SevenNet-l3i5 (machine-learned potential) gives the (100) surface of BaPd2Ag4 (space group I4/mmm) (10.5 Å film) a surface energy of 0.68 J m⁻².

DFT-r2SCAN predicts that the Au2Sb(0001) surface (space group P63/mmc) (slab thickness = 12.8 Å) has a surface energy of 1.15 J m⁻².

DFT-PBEsol gives the SrAu6Si(10-10) surface (space group R-3m) (slab thickness = 5.8 Å) a surface energy of 0.80 J m⁻².

DFT-r2SCAN predicts that the ordered Rb2S0.5Se0.5(101) surface (space group P4/mmm) (slab thickness = 4.5 Å) has a surface energy of 0.17 J m⁻².

DFT-r2SCAN predicts that the NiAu2Sn4(001) surface (space group C2/m) (slab thickness = 11.5 Å) has a surface energy of 0.89 J m⁻².

DFT (LDA) gives the Ti2V3Si4(010) surface (space group P21/c) (slab thickness = 9.6 Å) (remark: doubtful: it includes the strain energy of another functional's geometry) a surface energy of 2.92 J m⁻².

BLYP gives the (100) surface of Pt4NiGa (space group Cmmm) (7.8 Å film) (remark: doubtful: it includes the strain energy of another functional's geometry) a surface energy of 1.26 J m⁻².

optB88-vdW predicts that the AuGeP2(110) surface (space group I-42d) (slab thickness = 7.8 Å) (remark: doubtful: it includes the strain energy of another functional's geometry) has a surface energy of 0.68 J m⁻².

DFT-HSE06 gives the SrCa3Zn(010) surface (space group Cm) (slab thickness = 4.1 Å) (remark: doubtful: it includes the strain energy of another functional's geometry) a surface energy of 0.48 J m⁻².

DFT-r2SCAN predicts that the Nb2V3Al(10-10) surface (space group P63/mmc) (slab thickness = 12.7 Å) has a surface energy of 2.59 J m⁻².

r²SCAN+D3(BJ)-ATM gives the (100) surface of CrB-type NbB (space group Cmcm) (6.6 Å film) a surface energy of 4.29 J m⁻².

PET-OMat-S (machine-learned potential) gives the PrZnSbO(101) surface (space group P4/nmm) (slab thickness = 3.7 Å) a surface energy of 0.51 J m⁻².

PET-MAD-S 1.6 (machine-learned potential) predicts that the InSn3(11-20) surface (space group P-6m2) (slab thickness = 4.9 Å) has a surface energy of 0.32 J m⁻².

DFT-HSE06 gives the Zr3Co2Cu3(10-10) surface (space group P-62m) (slab thickness = 5.7 Å) (remark: doubtful: it includes the strain energy of another functional's geometry) a surface energy of 2.20 J m⁻².

r²SCAN+SOC predicts that the (010) surface of NbWPd2Si2 (space group P21/m) (5.5 Å film) (remark: doubtful: it includes the strain energy of another functional's geometry) has a surface energy of 2.32 J m⁻².

DFT (LDA) predicts that the TiNiGe2(100) surface (space group P4/nmm) (slab thickness = 3.7 Å) (remark: doubtful: it includes the strain energy of another functional's geometry) has a surface energy of 1.51 J m⁻².